When Al on Hf's site next to F on O's site in HfO2 (Pca21) (charge +1, spin 1/2, on the O site with 3 Hf at a mean 2.10 Å, about C1 symmetry, nucleus: Hf with 7 O at 2.08 to 2.24 Å, 3.6 Å from the atom with the most spin) is calculated with HSE06 hybrid DFT (remark: a lower, rearranged state exists; the electron may be partly the host's own), the Voronoi atomic spin population ρ is -0.002 electrons and the d-orbital spin population in the atom's PAW sphere is -0.002 electrons.